We ran r2SCAN+rVV10 on K8As2Se (space group Immm) and found that its hole effective mass along [100] is 2.9 m₀, its hole mass parallel to the c-axis is 5.3 m₀ and its hole eff. mass (b direction) is 6.6 m₀.

When monoclinic Cs₃Dy₂TmSe₆ (space group C2/m, #12) is calculated with r2SCAN+rVV10, the hole effective mass along [100] is 0.54 m₀, the hole eff. mass (b direction) is 0.54 m₀ and the hole effective mass perpendicular to the ab plane is 4.0 m₀.

When tetragonal NaBiCd₂O₄ (space group I4̄m2, #119) is calculated with r2SCAN, the hole effective mass in the ab plane is 0.23 m₀ and the hole mass parallel to the c-axis is 0.77 m₀.

We ran r2SCAN+rVV10 on orthorhombic UI₃Br (space group Cmcm, #63) and found that its hole effective mass along [100] is 1.3 m₀.

When tetragonal YCu₂O₄ (space group I4₁/a, #88) is calculated with r2SCAN, the hole effective mass in the ab plane is 6.9 m₀ and the hole mass parallel to the c-axis is 3.7 m₀.

We ran r2SCAN on monoclinic Pm₂MgTiO₆ (space group P2₁/c, #14) and found that its hole effective mass m_h* at 6° from the (001) normal is 2.6 m₀, its hole eff. mass (b direction) is 3.6 m₀ and its effective hole mass along a direction 6° from the a axis is 4.3 m₀.

We ran r2SCAN on triclinic PtGaF₆ (space group P1̄, #2) and found that its hole effective mass m_h* at 2° to the [11̄1] axis is 7.4 m₀.

When Ag2VCl5 (space group Imm2) is calculated with r2SCAN+U+rVV10, the hole eff. mass (b direction) is 3.8 m₀, the hole effective mass along [100] is 7.0 m₀ and the hole mass parallel to the c-axis is 11 m₀.

We ran r2SCAN+U+rVV10 on trigonal MnCr₂O₈ (space group P3̄, #147) and found that its hole effective mass in the ab plane is 5.9 m₀ and its hole mass parallel to the c-axis is 3.2 m₀.

We ran r2SCAN+rVV10 on orthorhombic C₂H₆ClN₅ (space group P2₁2₁2₁, #19) and found that its hole eff. mass (b direction) is 3.3 m₀, its hole effective mass along [100] is 12 m₀ and its hole mass parallel to the c-axis is 16 m₀.

We ran r2SCAN+rVV10 on trigonal Tl₂Bi₂SnO₆ (space group P3̄, #147) and found that its hole effective mass in the ab plane is 1.2 m₀ and its hole mass parallel to the c-axis is 0.61 m₀.

When triclinic C₂₀H₁₈N₄ (space group P1̄, #2) is calculated with r2SCAN+rVV10, the hole mass 12° off the bc-plane normal is 3.0 m₀, the effective mass of holes at 19° to the b-axis is 8.2 m₀ and the hole effective mass at 10° from the c axis is 20 m₀.

We ran r2SCAN+rVV10 on orthorhombic K₂HgBr₂Cl₂ (space group Pbam, #55) and found that its hole mass parallel to the c-axis is 1.7 m₀, its hole eff. mass (b direction) is 4.0 m₀ and its hole effective mass along [100] is 7.6 m₀.

We ran r2SCAN+U on monoclinic Ag₂NiMnO₄ (space group P2/m, #10) and found that its hole eff. mass (b direction) is 0.69 m₀, its hole effective mass along [100] is 1.5 m₀ and its hole effective mass perpendicular to the ab plane is 43 m₀.

When triclinic C₁₂H₁₂CuN₂O₈ (space group P1̄, #2) is calculated with r2SCAN+rVV10, the hole effective mass m_h* at 14° to the [110] axis is 46 m₀.

We ran r2SCAN on orthorhombic NaCuCd₂F₈ (space group Cmmm, #65) and found that its hole mass parallel to the c-axis is 10 m₀, its hole eff. mass (b direction) is 13 m₀ and its hole effective mass along [100] is 37 m₀.

We ran r2SCAN on orthorhombic SrAu₂P₄ (space group Fddd, #70) and found that its hole effective mass along [100] is 0.16 m₀ and its hole eff. mass (b direction) is 0.26 m₀.

We ran r2SCAN on monoclinic K₂Li₂PuS₄ (space group C2/m, #12) and found that its effective hole mass along a direction 2° from the a axis is 1.4 m₀, its hole eff. mass (b direction) is 15 m₀ and its hole effective mass m_h* at 2° from the (001) normal is 42 m₀.

We ran r2SCAN+U on triclinic Y₂Co(SO₄)₂(TeO₃)₂ (space group P1̄, #2) and found that its effective hole mass along a direction 6° from the a axis is 4.2 m₀ and its effective hole mass at 12 degrees from the direction perpendicular to the a–c plane is 26 m₀.

When triclinic C₁₂H₁₄Cu₃N₁₆O₆ (space group P1̄, #2) is calculated with r2SCAN+rVV10, the effective hole mass along a direction 4° from the a axis is 1.4 m₀ and the hole effective mass m_h* at 3° to the [111] axis is 6.5 m₀.

When BaMg2As2 (space group Fddd) is calculated with r2SCAN+rVV10, the hole effective mass along [100] is 0.38 m₀, the hole mass parallel to the c-axis is 0.45 m₀ and the hole eff. mass (b direction) is 3.0 m₀.

We ran r2SCAN+U+rVV10 on Cu5MnBr12 (space group C2/m) and found that its hole effective mass m_h* at 5° from the (001) normal is 4.4 m₀, its hole eff. mass (b direction) is 9.4 m₀ and its effective hole mass along a direction 5° from the a axis is 25 m₀.

When monoclinic LiAmW₂O₈ (space group P2/c, #13) is calculated with r2SCAN, the hole effective mass m_h* at 20° to the [101] axis is 9.7 m₀ and the hole eff. mass (b direction) is 12 m₀.

We ran r2SCAN+U+rVV10 on monoclinic CaMnCl₆ (space group C2, #5) and found that its hole effective mass m_h* at 8° to the [101] axis is 1.5 m₀, its hole effective mass m_h* at 4° to the [101̄] axis is 13 m₀ and its hole eff. mass (b direction) is 23 m₀.

We ran r2SCAN+rVV10 on monoclinic C₃H₅CuIN₃S (space group P2₁/c, #14) and found that its effective hole mass along a direction 5° from the a axis is 13 m₀ and its hole effective mass m_h* at 5° from the (001) normal is 43 m₀.

We ran r2SCAN on monoclinic LaWN₃ (space group C2/c, #15) and found that its hole mass 11° off the bc-plane normal is 1.6 m₀, its hole effective mass at 11° from the c axis is 3.1 m₀ and its hole eff. mass (b direction) is 6.1 m₀.

We ran r2SCAN+U on tetragonal MgInVO₄ (space group P4₁22, #91) and found that its hole effective mass in the ab plane is 16 m₀ and its hole mass parallel to the c-axis is 5.3 m₀.

We ran r2SCAN+rVV10 on NaLiHfCl6 (space group P-31c) and found that its hole effective mass in the ab plane is 18 m₀ and its hole mass parallel to the c-axis is 1.7 m₀.

We ran r2SCAN on orthorhombic K₂N₂SO₅ (space group Pnma, #62) and found that its hole eff. mass (b direction) is 6.0 m₀, its hole mass parallel to the c-axis is 9.2 m₀ and its hole effective mass along [100] is 26 m₀.

When trigonal Rb₃Cd₂MnCl₉ (space group P3̄m1, #164) is calculated with r2SCAN+U+rVV10, the hole effective mass in the ab plane is 0.77 m₀ and the hole mass parallel to the c-axis is 0.88 m₀.

We ran r2SCAN on tetragonal Hf₂Pd₂InBi (space group I4̄2d, #122) and found that its hole effective mass in the ab plane is 0.65 m₀ and its hole mass parallel to the c-axis is 0.67 m₀.

We ran r2SCAN+rVV10 on orthorhombic SrSnOTe (space group Pnma, #62) and found that its hole eff. mass (b direction) is 0.28 m₀, its hole effective mass along [100] is 1.3 m₀ and its hole mass parallel to the c-axis is 1.4 m₀.